DFT-r2SCAN run on S substituting for Al at the Σ11 (113)[1-10] symmetric tilt grain boundary in L12 Al3Sc, solute concentration per unit boundary area: 1.81 nm⁻² finished: nearest-neighbor S-Sc distance (shortest) = 2.47 Å, nearest-neighbor S-Al distance (shortest) = 2.58 Å, Q_Bader of solute S = -1.55 e, expansion normal to the boundary relative to the clean boundary = 0.04 Å